In3TlS5 in P21/m by r²SCAN => compression modulus 41 GPa
TiRbTe2 in R-3m by r²SCAN => compression modulus 33 GPa
Nb2TaLiN4 in Pnn2 by r²SCAN => compression modulus 275 GPa
Al4ZnCrTi2 in P4/mmm by GGA-PBEsol => compression modulus 128 GPa
CuZn3Ti4N8 in P1 by r²SCAN => compression modulus 167 GPa
Mg3IrO6 in P-31c by r²SCAN => compression modulus 152 GPa
Zn4NiY in P63/mmc by r²SCAN => compression modulus 106 GPa
Fe5Co3 in P4/mbm by r²SCAN => compression modulus 206 GPa
Bi4CoLa2 in P-4m2 by r²SCAN => compression modulus 57 GPa
MnLaN2 in Pmmn by r²SCAN => compression modulus 163 GPa
NaBaGeTaO6 in F-43m by r²SCAN => compression modulus 197 GPa
Co2B in Cmcm by r²SCAN => compression modulus 242 GPa
Ni16OS15 in P-6m2 by r²SCAN => compression modulus 116 GPa
MnBe3 in Pmmn by r²SCAN => compression modulus 110 GPa
SnGe in P21/m by r²SCAN => compression modulus 53 GPa
Hg2AuInTe4 in I-42m by r2SCAN+rVV10 => compression modulus 47 GPa
ZrP2O5F4 in P21/m by r2SCAN+rVV10 => compression modulus 22 GPa
Sn3InSb in Imm2 by r2SCAN+rVV10 => compression modulus 45 GPa
In8P6S3 in Imm2 by r2SCAN+rVV10 => compression modulus 52 GPa
BiAg2IO6 in P-1 by r2SCAN+rVV10 => compression modulus 76 GPa
Mn2TaB4 in Immm by r²SCAN => compression modulus 263 GPa
RuHfPo in F-43m by r²SCAN => compression modulus 139 GPa
Mg2VO3 in I4/mmm by r2SCAN+U => compression modulus 174 GPa
Ca3SbP in R3c by r²SCAN => compression modulus 35 GPa
PaP in Fm-3m by r²SCAN => compression modulus 137 GPa
LaLi3As2 in P-3m1 by r2SCAN+rVV10 => compression modulus 55 GPa
SnMgSb2 in R3m by r2SCAN+rVV10 => compression modulus 39 GPa
SiPN3 in Cc by r²SCAN => compression modulus 148 GPa
HgAuSrNaAs2 in Pmma by r2SCAN+rVV10 => compression modulus 50 GPa
ZnMn3Nb3Si2 in P-62c by r²SCAN => compression modulus 154 GPa
CuBa2O3 in Immm by r2SCAN+U => compression modulus 91 GPa
BaCoN in Cmcm by r²SCAN => compression modulus 54 GPa